Simulation summary

formula; system; functional; remark; initial-state Zn 1s binding-energy shift (relative to its element's mean in the defect-free film) [eV]; initial-state Zn 1s binding-energy shift (relative to the same atom without the defect) [eV]
amorphous gallium-zinc oxide (1:5 Ga:Zn); "Zn atom (bonded to 4 O; 3.95 Å from the defect) at an O vacancy (charge 0; the missing O was bonded to 1 Ga and 3 Zn; nearest metals Zn at 1.4 Å, Zn at 1.8 Å, Zn at 1.9 Å, Ga at 3.0 Å and Zn at 3.4 Å)"; r2SCAN; "not checked against measurements; a learned potential made the glass; includes a lasting rearrangement of the glass; with the core hole its sign may differ"; 0.00; -0.15
amorphous Ga-Zn oxide (Ga:Zn = 2:1); "Zn atom (neighbours O at 1.93, 1.96 and 2.00 Å; H at 1.65 Å; nearest metal Ga at 2.81 Å; 1.65 Å from the defect) at interstitial H (charge -1; as H on metal; nearest metals Zn at 1.7 Å, Ga at 1.7 Å, Ga at 2.8 Å, Ga at 3.0 Å and Ga at 3.4 Å)"; r2SCAN; "not checked against measurements; a learned potential made the glass; usually not the lowest form at this charge; without the cell's charged background, about 0.2 eV higher per unit of positive charge; with the core hole its sign may differ"; 1.05; 0.60